First-principles data

Within r2SCAN, Y2V2Si2C [C2/m] is found to have an elastic constant C<sub>46</sub> of 8.3 GPa.

Sc<sub>2</sub>Ru<sub>3</sub>Zn [R-3m, No. 166] was studied in r2SCAN, where its average spin moment m<sub>s</sub> per Ru site including the moments it induces equals 0.53 μB.

TaFeB<sub>3</sub> [Cmcm, No. 63] was studied in r2SCAN, where its shortest B–B bond length equals 1.77 Å, its nearest-neighbour bond length d(Fe–B) equals 2.07 Å and its nearest-neighbour bond length d(Ta–B) equals 2.39 Å.

YTeS [Immm, No. 71] was studied in r2SCAN+rVV10, where its C<sub>abs</sub>/V of a small sphere in water (400–700 nm) equals 16 μm²/μm³ and its C<sub>abs</sub>/V of a small sphere in water (700–1350 nm) equals 2.1 μm²/μm³.

In<sub>4</sub>Bi [C2/m, No. 12] was studied in r2SCAN+rVV10 (remark: metallic, and in good metals electrons carry most of the heat), where its ratio of bulk to shear moduli (K/G) equals 6.56, its longitudinal wave velocity equals 2.50 km/s, its transverse speed of sound equals 0.89 km/s, its average sound velocity equals 1.01 km/s, its Debye temperature θ<sub>D</sub> equals 100 K and its minimum phonon thermal conductivity equals 0.26 W/(m·K).

Within HSE06, Li4MnH6 [Im-3m] is found to have a maximum absolute local magnetic moment on Mn (atomic-sphere integration) of 0.76 μB.

Within r2SCAN+rVV10, TlCuSbSe<sub>3</sub> [P2<sub>1</sub>/m, No. 11] is found to have a band center ε_5s − E<sub>F</sub> of occupied Sb states of -8.69 eV, a Sb 5p electron count per atom (filled states) of 2.5, a Se 4p electron count per atom (filled states) of 4.5 and a band center ε_4p − E<sub>F</sub> of occupied Se states of -2.86 eV.

MgMnP [P4/nmm] was studied in r2SCAN, where its nearest-neighbour bond length d(Mn–P) equals 2.46 Å and its nearest-neighbour bond length d(Mg–P) equals 2.60 Å.

Within r2SCAN+rVV10, NaBiIn2Cl6 [P21/c] is found to have an average volume per atom of 28.4 Å³ per atom.

CuSnTeO<sub>6</sub> [C2/c, No. 15] was studied in r2SCAN, where its m<sub>e</sub>* (DOS) equals 13 m_e, its conduction-band effective DOS at room temperature equals 1.1e+21 per cm³, its spacing of the two lowest conduction bands in the spin channel of the CBM equals 0.00 eV, its effective mass of holes equals 7.6 m_e, its m<sub>dh</sub>* equals 6.6 m_e and its effective density of states for holes at room temperature equals 4.3e+20 per cm³.

Within r2SCAN+rVV10, C<sub>14</sub>H<sub>11</sub>Cl<sub>2</sub>NO [Cc, No. 9] is found to have a CBM effective mass of 9.60 m_e.

AuPSe [Pca2<sub>1</sub>, No. 29] was studied in r2SCAN+rVV10, where its m<sub>e</sub>* along c equals 0.20 m_e, its electron effective mass m<sub>e</sub>* along the a direction equals 0.47 m_e and its effective mass of electrons along the crystallographic b axis equals 0.47 m_e.

FrZnF<sub>4</sub> [I4/mcm, No. 140] was studied in HSE06, where its maximum absolute local magnetic moment on Zn (atomic-sphere integration) equals 0.30 μB and its maximum absolute local magnetic moment on F (atomic-sphere integration) equals 0.18 μB.

CeAgP<sub>4</sub>O<sub>12</sub> [P2<sub>1</sub>/c, No. 14] was studied in r2SCAN+U, where its nearest-neighbour bond length d(P–O) equals 1.48 Å, its nearest-neighbour bond length d(Ce–O) equals 2.44 Å and its nearest-neighbour bond length d(Ag–O) equals 2.47 Å.

When Y2WO6 (P21/m) is measured, the density is 6630 kg/m³. yttrium oxytungstate [P2<sub>1</sub>2<sub>1</sub>2<sub>1</sub>, No. 19] was studied in r2SCAN, where its D<sub>calc</sub> equals 6.51 g cm⁻³.

Ta<sub>4</sub>Sn [C2/m, No. 12] was studied in r2SCAN, where its formation energy from the elements equals 0.04 eV per atom.

Within r2SCAN, La2Rh3CuSn4 [P-4m2] is found to have a maximum ρλ over the transport axes of 32.5 ×10⁻¹⁶ Ω m².

Within r2SCAN, Er3FeGe3 [Cmcm] is found to have a formation energy from the elements of -0.74 eV per atom.

Within r2SCAN+rVV10, K<sub>2</sub>Sc<sub>2</sub>SnS<sub>6</sub> [C2/m, No. 12] is found to have a m<sub>e</sub>* (DOS) of 1.9 m_e, a conduction-band effective DOS at room temperature of 6.3e+19 per cm³, an energy offset of the second conduction band from the first of 1.25 eV, an effective mass of holes of 1.1 m_e, a m<sub>dh</sub>* of 2.5 m_e and an effective density of states for holes at room temperature of 1e+20 per cm³.

Within r2SCAN, Y<sub>5</sub>RuRh<sub>4</sub> [P4/mmm, No. 123] is found to have a real dielectric function ε<sub>1</sub>(633 nm) of -4.3 and an ε″(633 nm) of 9.8.

manganese(II) hexafluorotitanate [R-3, No. 148] was studied in r2SCAN+U, where its nearest-neighbour bond length d(Ti–F) equals 1.88 Å and its nearest-neighbour bond length d(Mn–F) equals 2.10 Å.

Within r2SCAN+rVV10, PtAuTe<sub>4</sub> [C2/m, No. 12] is found to have a partial DOS of Pt 5d states at E<sub>F</sub> per eV and Pt atom of 0.22, a partial DOS of Au 5d states at E<sub>F</sub> per eV and Au atom of 0.17, a partial DOS of Te 5s states at E<sub>F</sub> per eV and Te atom of 0.022 and a partial DOS of Te 5p states at E<sub>F</sub> per eV and Te atom of 0.38.

Within r2SCAN+rVV10, Ba<sub>3</sub>GeSe<sub>4</sub> [Pm, No. 6] is found to have a hole effective mass along [010] of 1.6 m_e, a hole mass 15° off the a-axis of 2.1 m_e and an effective hole mass along a direction tilted 15° from the normal to the a–b plane of 5.9 m_e.

PdCuZn3 [Pnma] was studied in r2SCAN, where its plasma energy ħω_p equals 7.32 eV, its root-mean-square Fermi velocity equals 10.0 ×10⁵ m/s, its resistivity–mean free path product (ρλ) equals 9.63 ×10⁻¹⁶ Ω m², its minimum plasma frequency equals 6.99 eV, its max. plasma freq. equals 7.61 eV and its figure of merit ρλ along the optimal transport axis equals 8.78 ×10⁻¹⁶ Ω m².